Simulation summary

Compound, Case, Method, Remark, Fermi contact term for ¹¹⁵In [MHz], A_min(¹¹⁵In) (hyperfine principal value of smallest magnitude) [MHz], ¹¹⁵In A-tensor principal value (middle by absolute value) [MHz], Principal value of A(¹¹⁵In) with the largest magnitude [MHz]
amorphous InGaZnO4, "In atom (neighbours O at 2.06, 2.08, 2.11, 2.14 and 2.17 Å; nearest metal Ga at 3.07 Å; 3.7 Å from the defect) at an O vacancy (charge +1; the missing O was bonded to 1 In, 2 Ga and 1 Zn; nearest metals Ga at 1.8 Å, Zn at 2.1 Å, In at 2.3 Å, Ga at 2.3 Å and Ga at 3.4 Å)", LAK on r2SCAN geometries, not checked against measurements; a learned potential made the glass; it may ionize in a larger cell; the isotropic part lacks core polarization; this form is never the stable one in HSE06, 60.9, 60.5, 60.7, 61.6
amorphous In-Ga-Zn oxide (In:Ga:Zn = 3:1:2), "In atom (neighbours O at 2.07, 2.11, 2.15, 2.19, 2.28 and 2.54 Å; nearest metal Ga at 3.12 Å; 5.23 Å from the defect) at an O vacancy (charge +1; the missing O was bonded to 3 In; nearest metals In at 2.1 Å, In at 2.3 Å, In at 3.0 Å, Zn at 3.4 Å and Zn at 3.4 Å)", HSE06 on r2SCAN geometries, not checked against measurements; a learned potential made the glass; it may ionize in a larger cell; this method's Ga and In couplings were 30 to 70% too small in two measured radicals; the isotropic part lacks core polarization; this form is never the stable one in HSE06, 84.7, 83.3, 83.8, 87.0
amorphous In-Ga oxide (In:Ga = 1:2), "In atom (neighbours O at 2.08, 2.10, 2.11, 2.14 and 2.25 Å; nearest metal Ga at 2.98 Å; 4.78 Å from the defect) at an O vacancy holding two H (charge +1; as H2; the missing O was bonded to 4 Ga; nearest metals Ga at 1.9 Å, Ga at 2.2 Å, Ga at 2.3 Å, Ga at 2.3 Å and Ga at 3.3 Å)", HSE06 on r2SCAN geometries, not checked against measurements; a learned potential made the glass; this method's Ga and In couplings were 30 to 70% too small in two measured radicals; the isotropic part lacks core polarization; this form is never the stable one in HSE06, 87.0, 84.0, 84.0, 92.0
amorphous oxide of In and Ga in the atomic ratio 1:1, "In atom (neighbours O at 2.15, 2.16, 2.19, 2.22 and 2.25 Å; nearest metal Ga at 3.20 Å; 4.97 Å from the defect) at an O vacancy (charge +1; the missing O was bonded to 2 In and 1 Ga; nearest metals In at 1.9 Å, In at 2.0 Å, Ga at 2.3 Å, Ga at 3.6 Å and Ga at 3.6 Å)", HSE06 on r2SCAN geometries, not checked against measurements; a learned potential made the glass; this method's Ga and In couplings were 30 to 70% too small in two measured radicals; the isotropic part lacks core polarization; this form is never the stable one in HSE06, 78.1, 77.0, 77.1, 80.3
non-crystalline In–Ga–Zn oxide with [In]:[Ga]:[Zn] = 10:1:1, "In atom (neighbours O at 2.19, 2.20, 2.21, 2.22, 2.24 and 2.33 Å; nearest metal Zn at 3.02 Å; 4.65 Å from the defect) at an O vacancy (charge +1; the missing O was bonded to 3 In and 1 Zn; nearest metals In at 2.2 Å, In at 2.2 Å, Zn at 2.7 Å, In at 2.8 Å and Zn at 3.7 Å)", r²SCAN, not checked against measurements; a learned potential made the glass; this method's Ga and In couplings were 30 to 70% too small in two measured radicals; the isotropic part lacks core polarization; this form is never the stable one in HSE06, 127, 121, 122, 138
amorphous In-Ga oxide (In:Ga = 3:1), "In atom (neighbours O at 2.15, 2.22, 2.25, 2.26, 2.28 and 2.31 Å; nearest metal In at 3.31 Å; 4.7 Å from the defect) at an O vacancy (charge +1; the missing O was bonded to 3 In and 1 Ga; nearest metals Ga at 1.9 Å, In at 2.1 Å, In at 2.4 Å, In at 2.5 Å and In at 3.7 Å)", LAK on r2SCAN geometries, not checked against measurements; a learned potential made the glass; the isotropic part lacks core polarization; this form is never the stable one in HSE06, 93.0, 88.0, 89.0, 102
amorphous oxide of In and Zn in the atomic ratio 1:5, "In atom (neighbours O at 2.10, 2.13, 2.18, 2.25 and 2.30 Å; H at 2.05 Å; nearest metal Zn at 2.72 Å; 2.05 Å from the defect) at interstitial H (charge 0; as H on metal; nearest metals Zn at 1.8 Å, In at 2.0 Å, Zn at 2.8 Å, Zn at 2.9 Å and Zn at 3.0 Å)", r²SCAN, a learned potential made the glass; the structure isn't a minimum in HSE06; this method's Ga and In couplings were 30 to 70% too small in two measured radicals; the isotropic part lacks core polarization; this form is never the stable one in HSE06, -207, -161, -227, -233
amorphous In-Ga-Zn oxide (In:Ga:Zn = 3:1:1), "In atom (neighbours O at 2.11, 2.15, 2.18 and 2.19 Å; nearest metal Zn at 2.96 Å; 2.11 Å from the defect) at an O vacancy holding one H (charge 0; as H on metal; the missing O was bonded to 3 In; nearest metals In at 1.9 Å, In at 2.1 Å, In at 2.5 Å, Zn at 2.6 Å and In at 3.6 Å)", HSE06 on r2SCAN geometries, not checked against measurements; a learned potential made the glass; this method's Ga and In couplings were 30 to 70% too small in two measured radicals; the isotropic part lacks core polarization; this form is never the stable one in HSE06, 1781, 1705, 1709, 1929
non-crystalline In–Ga–Zn oxide with [In]:[Ga]:[Zn] = 2:3:1, "In atom (neighbours O at 2.06, 2.17, 2.18, 2.27, 2.30 and 2.45 Å; nearest metal Zn at 2.99 Å; 5.89 Å from the defect) at an O vacancy (charge +1; the missing O was bonded to 2 In and 1 Ga; nearest metals In at 2.3 Å, In at 2.4 Å, Ga at 2.9 Å, In at 3.0 Å and Zn at 3.4 Å)", HSE06 on r2SCAN geometries, not checked against measurements; a learned potential made the glass; it may ionize in a larger cell; this method's Ga and In couplings were 30 to 70% too small in two measured radicals; the isotropic part lacks core polarization; this form is never the stable one in HSE06, 159, 158, 158, 161
amorphous In-Ga-Zn oxide (In:Ga:Zn = 1:3:6), "In atom (neighbours O at 2.11, 2.12, 2.15 and 2.21 Å; nearest metal Ga at 3.24 Å; 2.31 Å from the defect) with the most spin in its sphere at an O vacancy (charge +1; the missing O was bonded to 3 In and 1 Zn; nearest metals In at 2.3 Å, Zn at 2.5 Å, In at 2.5 Å, In at 2.6 Å and In at 3.0 Å)", r²SCAN, not checked against measurements; a learned potential made the glass; it may ionize in a larger cell; this method's Ga and In couplings were 30 to 70% too small in two measured radicals; the isotropic part lacks core polarization; this form is never the stable one in HSE06, 3017, 2977, 2980, 3094
non-crystalline In–Ga–Zn oxide with [In]:[Ga]:[Zn] = 1:2:1, "In atom (neighbours O at 2.08, 2.13, 2.14, 2.18 and 2.20 Å; H at 2.09 Å; nearest metal Ga at 2.91 Å; 2.09 Å from the defect) at an O vacancy holding two H (charge +1; as H2; the missing O was bonded to 2 In, 1 Ga and 1 Zn; nearest metals Zn at 2.3 Å, In at 2.3 Å, In at 2.5 Å, Ga at 2.5 Å and In at 3.3 Å)", r²SCAN, not checked against measurements; a learned potential made the glass; this method's Ga and In couplings were 30 to 70% too small in two measured radicals; the isotropic part lacks core polarization; this form is never the stable one in HSE06, 424, 392, 395, 486
amorphous oxide of In and Ga in the atomic ratio 1:5, "In atom (neighbours O at 2.08, 2.08, 2.17, 2.22 and 2.29 Å; H at 2.38 Å; nearest metal Ga at 3.06 Å; 2.38 Å from the defect) at an O vacancy holding two H (charge +1; as H2; the missing O was bonded to 1 In and 2 Ga; nearest metals Ga at 1.9 Å, Ga at 2.2 Å, In at 2.4 Å, Ga at 3.3 Å and Ga at 3.6 Å)", HSE06 on r2SCAN geometries, not checked against measurements; a learned potential made the glass; this method's Ga and In couplings were 30 to 70% too small in two measured radicals; the isotropic part lacks core polarization; this form is never the stable one in HSE06, 210, 195, 197, 239
non-crystalline In–Ga–Zn oxide with [In]:[Ga]:[Zn] = 1:1:2, "In atom (neighbours O at 2.13, 2.13, 2.20, 2.21, 2.21 and 2.38 Å; nearest metal Zn at 2.94 Å; 4.74 Å from the defect) at an O vacancy (charge +1; the missing O was bonded to 1 Ga and 2 Zn; nearest metals Ga at 1.8 Å, Zn at 2.0 Å, Zn at 2.4 Å, Zn at 3.5 Å and Zn at 3.7 Å)", LAK on r2SCAN geometries, not checked against measurements; a learned potential made the glass; the isotropic part lacks core polarization; this form is never the stable one in HSE06, 74.5, 70.3, 70.8, 82.2
non-crystalline In–Ga–Zn oxide with [In]:[Ga]:[Zn] = 1:4:1, "In atom (neighbours O at 2.01, 2.11, 2.22, 2.34 and 2.37 Å; nearest metal Ga at 2.94 Å; 2.32 Å from the defect) at an O vacancy (charge +1; the missing O was bonded to 3 In and 1 Ga; nearest metals Ga at 1.9 Å, In at 2.3 Å, In at 2.6 Å, In at 2.6 Å and Ga at 3.2 Å)", HSE06 on r2SCAN geometries, not checked against measurements; a learned potential made the glass; this method's Ga and In couplings were 30 to 70% too small in two measured radicals; the isotropic part lacks core polarization; this form is never the stable one in HSE06, 789, 767, 770, 831
non-crystalline In–Ga–Zn oxide with [In]:[Ga]:[Zn] = 5:1:3, "In atom (neighbours O at 2.07, 2.10, 2.15, 2.16 and 2.17 Å; nearest metal Zn at 2.97 Å; 5.2 Å from the defect) at an O vacancy (charge +1; the missing O was bonded to 2 In and 2 Zn; nearest metals Zn at 2.0 Å, Zn at 2.0 Å, In at 2.5 Å, In at 2.7 Å and Zn at 2.8 Å)", LAK on r2SCAN geometries, not checked against measurements; a learned potential made the glass; it may ionize in a larger cell; the isotropic part lacks core polarization; this form is never the stable one in HSE06, 85.0, 82.0, 83.0, 89.0
non-crystalline In–Ga–Zn oxide with [In]:[Ga]:[Zn] = 2:1:3, "In atom (neighbours O at 2.17, 2.18, 2.20, 2.20, 2.20 and 2.26 Å; nearest metal Zn at 3.16 Å; 5.67 Å from the defect) at an O vacancy holding one H (charge 0; as H on metal; the missing O was bonded to 2 In and 1 Zn; nearest metals Zn at 1.8 Å, In at 2.1 Å, In at 2.3 Å, In at 3.4 Å and Zn at 3.4 Å)", HSE06 on r2SCAN geometries, not checked against measurements; a learned potential made the glass; it may ionize in a larger cell; this method's Ga and In couplings were 30 to 70% too small in two measured radicals; the isotropic part lacks core polarization; this form is never the stable one in HSE06, 87.0, 84.0, 84.0, 92.0
amorphous oxide of In and Zn in the atomic ratio 1:2, "In atom (neighbours O at 2.14, 2.16, 2.17, 2.18, 2.22 and 2.28 Å; nearest metal Zn at 3.12 Å; 5.46 Å from the defect) at an O vacancy holding one H (charge 0; as H on metal; the missing O was bonded to 1 In and 3 Zn; nearest metals Zn at 2.0 Å, Zn at 2.2 Å, Zn at 2.3 Å, In at 2.4 Å and Zn at 2.7 Å)", LAK on r2SCAN geometries, not checked against measurements; a learned potential made the glass; it may ionize in a larger cell; the isotropic part lacks core polarization; this form is never the stable one in HSE06, 21.5, 20.7, 21.1, 22.7
non-crystalline In–Ga–Zn oxide with [In]:[Ga]:[Zn] = 1:3:2, "In atom (neighbours O at 2.06, 2.07, 2.07, 2.24 and 2.36 Å; nearest metal Ga at 3.05 Å; 3.46 Å from the defect) at an O vacancy (charge +1; the missing O was bonded to 1 In, 1 Ga and 1 Zn; nearest metals Ga at 1.7 Å, Zn at 2.0 Å, In at 2.5 Å, Ga at 3.1 Å and In at 3.5 Å)", r²SCAN, not checked against measurements; a learned potential made the glass; this method's Ga and In couplings were 30 to 70% too small in two measured radicals; the isotropic part lacks core polarization; this form is never the stable one in HSE06, -30.7, -29.1, -31.4, -31.6
amorphous oxide of In and Zn in the atomic ratio 5:1, "In atom (neighbours O at 2.08, 2.12, 2.19, 2.19, 2.22 and 2.29 Å; nearest metal In at 3.01 Å; 4.08 Å from the defect) at interstitial H (charge 0; as H on metal; nearest metals In at 2.0 Å, In at 2.1 Å, Zn at 3.1 Å, In at 3.2 Å and In at 3.5 Å)", r²SCAN, a learned potential made the glass; the structure isn't a minimum in HSE06; this method's Ga and In couplings were 30 to 70% too small in two measured radicals; the isotropic part lacks core polarization; this form is never the stable one in HSE06, -72.9, -63.1, -76.7, -78.8
non-crystalline In–Ga–Zn oxide with [In]:[Ga]:[Zn] = 4:2:3, "In atom (neighbours O at 2.05, 2.12, 2.14, 2.18 and 2.53 Å; nearest metal Zn at 3.13 Å; 2.11 Å from the defect) at an O vacancy (charge +1; the missing O was bonded to 1 In, 1 Ga and 1 Zn; nearest metals Ga at 1.7 Å, Zn at 1.9 Å, In at 2.1 Å, In at 3.2 Å and Ga at 3.3 Å)", LAK on r2SCAN geometries, not checked against measurements; a learned potential made the glass; the isotropic part lacks core polarization; this form is never the stable one in HSE06, -10.6, 16.2, -22.8, -25.3
non-crystalline In–Ga–Zn oxide with [In]:[Ga]:[Zn] = 4:1:1, "In atom (neighbours O at 2.04, 2.06, 2.20, 2.25, 2.43 and 2.45 Å; nearest metal Zn at 2.94 Å; 5.48 Å from the defect) at an O vacancy holding one H (charge 0; as H on metal; the missing O was bonded to 3 In and 1 Ga; nearest metals In at 1.8 Å, In at 1.9 Å, In at 2.5 Å, In at 3.3 Å and In at 3.4 Å)", r²SCAN, not checked against measurements; a learned potential made the glass; it may ionize in a larger cell; this method's Ga and In couplings were 30 to 70% too small in two measured radicals; the isotropic part lacks core polarization; this form is never the stable one in HSE06, 58.5, 56.7, 57.1, 61.7
amorphous oxide of In and Zn in the atomic ratio 1:1, "In atom (neighbours O at 2.09, 2.17, 2.21 and 2.26 Å; nearest metal Zn at 3.01 Å; 2.01 Å from the defect) with the most spin in its sphere at an O vacancy (charge +1; the missing O was bonded to 2 In and 1 Zn; nearest metals In at 2.0 Å, Zn at 2.1 Å, In at 2.2 Å, In at 3.1 Å and In at 3.3 Å)", LAK on r2SCAN geometries, not checked against measurements; a learned potential made the glass; it may ionize in a larger cell; the isotropic part lacks core polarization; this form is never the stable one in HSE06, 3341, 3248, 3252, 3522
non-crystalline In–Ga–Zn oxide with [In]:[Ga]:[Zn] = 1:1:4, "In atom (neighbours O at 2.10, 2.11, 2.12, 2.16 and 2.20 Å; nearest metal Zn at 3.03 Å; 5.16 Å from the defect) at an O vacancy (charge +1; the missing O was bonded to 1 In, 1 Ga and 2 Zn; nearest metals Ga at 1.8 Å, Zn at 2.0 Å, In at 2.5 Å, Zn at 2.6 Å and Ga at 3.2 Å)", HSE06 on r2SCAN geometries, not checked against measurements; a learned potential made the glass; this method's Ga and In couplings were 30 to 70% too small in two measured radicals; the isotropic part lacks core polarization; this form is never the stable one in HSE06, 32.7, 31.5, 31.7, 34.9
amorphous In-Zn oxide (In:Zn = 2:1), "In atom (neighbours O at 2.05, 2.13, 2.18, 2.19 and 2.19 Å; nearest metal In at 3.03 Å; 2.13 Å from the defect) at an O vacancy (charge +1; the missing O was bonded to 3 In; nearest metals In at 2.0 Å, In at 2.1 Å, In at 2.9 Å, In at 3.2 Å and In at 3.7 Å)", LAK on r2SCAN geometries, not checked against measurements; a learned potential made the glass; it may ionize in a larger cell; the isotropic part lacks core polarization; this form is never the stable one in HSE06, 312, 305, 306, 325